Computed values

monoclinic Tl2Na8Cl7FBr2 (Pm) by PET-MAD-S 1.6 (machine-learned potential) → volume 23.8 Å³ per atom
CdZnTe2 (P3m1), (11-20) surface, 8.8 Å film by r2SCAN → electron affinity 3.39 eV